Calculated properties

| compound | space group | method | result |
|---|---|---|---|
| Na₂B₁₂H₁₂ | P2₁/c, no. 14 | r²SCAN | elastic tensor component C46 -0.5 GPa |
| In₈CoLa₂ | P4/mmm, no. 123 | r²SCAN | elastic tensor component C11 103 GPa; elastic tensor component C12 32.9 GPa; elastic tensor component C13 37.5 GPa; elastic tensor component C33 110 GPa; elastic tensor component C44 31.7 GPa; elastic tensor component C66 42.5 GPa |
| Ca2Mg12Au7 | P-6 | r²SCAN | elastic tensor component C11 87.3 GPa; elastic tensor component C12 50.9 GPa; elastic tensor component C13 55.3 GPa; elastic tensor component C33 67.7 GPa; elastic tensor component C44 29.2 GPa |
| V₂NiO₆ | C2/c, no. 15 | r²SCAN+U | elastic tensor component C11 121 GPa; elastic tensor component C12 53.2 GPa; elastic tensor component C13 51.6 GPa; elastic tensor component C22 100 GPa; elastic tensor component C23 43.6 GPa; elastic tensor component C33 125 GPa |